| Compound | Symmetry | System | Method | Result |
|---|---|---|---|---|
| monoclinic BaRuO₄ | P2₁/c, No. 14 | N-for-O substitution (site 4 of 4), site fraction 1/16 | PBEsol | substitutional energy 2.71 eV |
| tetragonal KCuFCl₂ | I4/mcm, No. 140 | - | r2SCAN | DOS within ~0.4 eV of EF 0.239 states/eV per atom |